- the reaction CH3C(CH3)O* + O* → CH3C(CH2)O* + OH* on Cu(111): harmonic transition-state theory on rev-vdW-DF2 (remark: this method missed its lab check on barriers; a lower minimum lies just before the saddle) log10 of the forward rate constant in site⁻¹ s⁻¹ at 200 °C and unit coverages 11.8, log10 of the forward rate constant in site⁻¹ s⁻¹ at 300 °C and unit coverages 11.7, log10 of the forward rate constant in site⁻¹ s⁻¹ at 400 °C and unit coverages 11.7
- a-InGaZnO$_{4}$ obtained at a quenching rate of 270 K ps⁻¹, H atom (of a hydroxyl; nearest O at 1.030 and 1.47 Å; its O has Zn at 1.98 Å (which has 4 O), Zn at 1.99 Å (5 O), In at 2.13 Å (5 O)) at interstitial H (charge +1; as a hydroxyl; nearest metals Zn at 2.4 Å, Zn at 2.5 Å, Zn at 2.6 Å, Ga at 2.6 Å and In at 2.6 Å): HSE06 on r2SCAN geometries (remark: such values missed their lab check, which had only other elements; a learned potential made the glass) C_Q (e²qQ/h) of ²H 0.129 MHz, electric field gradient asymmetry parameter 0.09
- free-standing (110) slab of tetragonal (P42/nmc) HfO$_{2}$ with 6 cation layers, reference cell for hkl: 3.6 × 3.6 × 5.2 Å, adsorbate loading per face: 3 H$_{2}$O per 26 Å²: PBEsol on r2SCAN+rVV10 geometries (remark: the same calculation in r2SCAN+rVV10 missed its lab check; the bare film was held to its symmetry) ΔE$_{ads}$ per H$_{2}$O vs. the bare slab (exothermic if negative) -1.411 eV
- the intermediate in the aqueous cleavage of the Si-H bond of Si(OH)F2-H by F⁻, 3 further explicit waters, etchant at 1 mol/L, associative path; at this point: adduct: B3LYP-D4/C-PCM d(Si–H) for the bond to the leaving group 1.478 Å
- Ca-Ni-In compound CaNiIn$_{4}$ (Cmcm), relaxed using the r2SCAN functional, a the shortest axis and b the longest: r2SCAN + SOC ballistic conductance per unit area across the (111) plane 0.513 ×10¹⁵ S/m²
- the reaction PtCl2(CO)2* → PtCl2(CO)* + CO* on Si-terminated PtSi(011) (axes b < a < c): harmonic transition-state theory on rev-vdW-DF2 (remark: this method missed its lab check on barriers; a pose with a barely broken bond is lower; it probably has a faster way to split; only an estimate, as no saddle converged) 200 °C forward rate constant, log10(k/s⁻¹) 11.3, 300 °C forward rate constant, log10(k/s⁻¹) 11.6, 400 °C forward rate constant, log10(k/s⁻¹) 11.8
- vapor-phase AlH$_{3}$(C$_{2}$H$_{4}$) splitting into neutral AlH$_{3}$ and C$_{2}$H$_{4}$ fragments: CCSD(T)//ωB97X-D3(BJ) (remark: not checked against measurements) dissociation energy at 0 K 0.39 eV
- O⁻ + SnCl⁺ ion-pair channel of gas-phase SnOCl under electron impact: PBE0-D3(BJ)//ωB97X-D3(BJ) (remark: not checked against measurements) 0 K thermochemical threshold energy 9.17 eV
- a-In–Ga–Zn–O with cation ratio In:Ga:Zn = 1:2:1, O atom (bonded to 1 In, 1 Ga and 1 Zn at 1.82 to 2.09 Å), defect-free, melt-quenched sample 3: HSE06 on r2SCAN geometries (remark: such values missed their lab check; a learned potential made the glass) C_Q(¹⁷O) 6.12 MHz
- copper dialuminide (I4/mcm), interstitial S diffusion: r²SCAN (remark: not checked against measurements) diffusion barrier along [001] without ZPE correction 1.27 eV, ZPE-corrected diffusion barrier along [001] 1.25 eV
- SiI2 adsorbed on Si/Ti-terminated Ti5Si3(0001): RPBE//rev-vdW-DF2 (remark: the same calculation in rev-vdW-DF2 missed its lab check; the program warned about an electronic state; some starts fell apart, so it may be short-lived) surface binding energy of the adsorbate, E$_{b}$ (negative if bound) -2.80 eV, formation energy relative to HI(g), SiH$_{4}$(g) and H$_{2}$(g) -2.83 eV
- HfCp(NMe2)3 adsorbed on amorphous SiO2 with 4.1 Si-CH3 per nm², coverage 0.69 per nm², intact: HSE06-D3//r2SCAN+rVV10 (remark: not checked against measurements; one small patch, and a learned potential made the glass) adsorption energy, negative when adsorption is favourable -0.89 eV
- anatase TiO$_{2}$ co-doped with 1 Ga and 1 V on Ti sites per 8 formula units, energetically most favorable arrangement found, stress-free (P-42m), referred to the ideal anatase cell with a ≤ b: PBEsol (remark: the same calculation in PBEsol on the r2SCAN+rVV10 structure missed its lab check) ε$_{∞}$ along a 6.85, electronic dielectric constant ε$_{∞}$ along b 6.85, optical permittivity ε$_{∞}$ along c 6.49
- clean (111) surface of copper in comparison with amorphous SiO$_{2}$ bearing 4.1 OH per square nanometer, initial uptake of tetrakis(tert-butoxo)hafnium after the inhibitor bis(dimethylamino)dimethylsilane (100 Pa; a full layer wherever it stays), p$_{precursor}$ = 10 Pa: transition-state theory on optB88-vdW//r2SCAN+rVV10 (no better than guessing on published processes) (remark: r2SCAN+rVV10 missed its lab check on sticking probabilities; first steps on ideal surfaces, not a film's selectivity; one patch of a glass that a learned potential made; the limits are for a further step that takes 1 s or no time; the slab has a lower form; this approach missed its lab check on selectivity; uptake on SiO2 may be too high) lower bound on log10(r$_{uptake}$ on Cu(111) / r$_{uptake}$ on SiO$_{2}$) at 250 °C 9.0, lower bound on log10(r$_{uptake}$ on Cu(111) / r$_{uptake}$ on SiO$_{2}$) at 350 °C 6.0, upper limit of log10 of the uptake rate on Cu(111) over that on SiO$_{2}$ at 250 °C 12.0, upper limit of log10 of the uptake rate on Cu(111) over that on SiO$_{2}$ at 350 °C 10.4
- Mo atom dissolved interstitially in amorphous W$_{36}$Si$_{14}$N$_{50}$, starting positions at the largest voids, after relaxation, mean over sites: RPBE on r2SCAN geometries (remark: not checked against measurements; a learned potential made the glass; the glass settled further at some sites) heat of solution relative to bulk Mo 0.69 eV
- Ru(0001)-p(2×2)-O (θ = 1/4, hcp sites), C atom (bonded to 3 H and Ga; C-Ga 2.03 Å) of intact adsorbed GaMe3, at a coverage of 0.99/nm²: r2SCAN ΔSCF on r2SCAN+rVV10 geometries (remark: its lab check passed, but had no case like this; at best metastable, as a reacted form is lower) carbon 1s electron binding energy below the Fermi level after calibration against a single experimental peak 282.79 eV
- step Ta(CH$_{3}$)F$_{4}$* + H* → TaF$_{4}$* + CH$_{4}$* on Al$_{3}$Ta(110) with Al termination: rev-vdW-DF2 transition-state Ta–C bond length for the bond being broken 2.43 Å, d(C–H) at the transition state for the incipient bond 1.33 Å, imaginary frequency of the transition state (magnitude, rigid slab) 578 1/cm, Bader charge on the adsorbate in the transition state (net) -1.82 e, ZPE correction to the forward barrier 0.04 eV
- SiI3N(CH3)2 adsorbed on Si-terminated ZrSi2(021) (axes c < a < b): rev-vdW-DF2 (remark: some starts fell apart, so it may be short-lived) closest I(ads)–Zr(surf) contact 3.28 Å, d_C–N of the adsorbed species 1.47 Å, d_N–Si of the adsorbed species 1.74 Å, maximum Si-I bond length within the adsorbate 2.55 Å
- 3C-SiC (space group F-43m) doped with 1.8×10²¹ cm⁻³ P occupying 3.7% of the C sites, neutral dopants arranged periodically, fixed undoped r2SCAN cell, without spin-orbit interaction: HSE06 on r2SCAN geometries (remark: not checked against measurements) relative band velocity at E$_{F}$ (doped/undoped, with the dopant-array band-folding correction) 1.01, Bloch character of the unfolded band at the Fermi energy 96 %, site-projected band weight on P (Fermi surface) 3.6 %, projected weight of the undoped band on the atom to be replaced, at the Fermi surface 1.2 %
- Si(100)-(2×1) surface with every surface dimer terminated by one F per atom, etch step F2(g) → F (on a further Si) + F (on its neighbour Si and a further Si), with the surface's Si-Si parted (the first reaction of F2 near the Ge-Si back bond of (*Si)2GeF2; once the site has reacted with 1 F2; Ge in place of the reacting Si atom), 1.18 nm² surface cell: RPBE//r2SCAN+rVV10 (remark: r2SCAN+rVV10 missed its lab check on barriers; another bond may react more easily; the saddle may be that of another motion) E(TS) − E(adsorbed state) 0.06 eV, E$_{TS}$ relative to the separated reactants 0.28 eV, backward reaction barrier 4.85 eV, overall energy barrier (largest energy rise from any state to any later state) 0.28 eV
- single Ni atom on freestanding pristine monolayer 1H-WS$_{2}$: RPBE on r2SCAN+rVV10 geometries (remark: not checked against measurements) E$_{b}$ for penetration through the sheet, from the landing site 4.21 eV
- a regular C-C bond with added O near the interface of SiO2 on the polar faces of 4H-SiC (model 4), 1.1 Å into the 4H-SiC from interface 1, the Si face, (0001), of 4H-SiC against SiO2: HSE06 (remark: one site in one model; the defect moves or rebonds away from this site; not checked against measurements) energy released on binding a free O atom, with the defect in charge state 0 both before and after 4.19 eV, energy cost of removing the bound O as a free atom with E$_{F}$ at mid-gap of 4H-SiC 4.19 eV, binding energy relative to an isolated O atom with the Fermi level at the conduction band minimum of 4H-SiC (positive = bound) 4.19 eV
- V_O with 2 added H near the a-Al$_{2}$O$_{3}$/a-InGaZn$_{4}$O$_{7}$ interface, 0.2 angstroms inside the Al$_{2}$O$_{3}$ (amorphous) from interface 1: HISS (remark: one site in one model; one charge is only metastable; its depth differs with its charge; the same calculation in HSE06 missed its lab check) E(+2/+1) − E$_{V}$, with E$_{V}$ of amorphous InGaZn$_{4}$O$_{7}$ 6.12 eV, E(+2/0) − E$_{V}$, with E$_{V}$ of amorphous InGaZn$_{4}$O$_{7}$ 3.49 eV
- free pair of neutral neon and lead atoms, lowest state found, φ defined by V(r) = (Z_1Z_2e²/4πε_0r)φ(r): scalar-relativistic r2SCAN (remark: not checked against measurements; lacks spin-orbit coupling, which matters here) φ(r = 1.5 Å) 0.00153, φ(r = 1.6 Å) 0.00107, φ(r = 1.8 Å) 0.000516, φ(r = 2 Å) 0.000243, φ(r = 2.2 Å) 0.000108, φ(r = 2.4 Å) 4.19e-05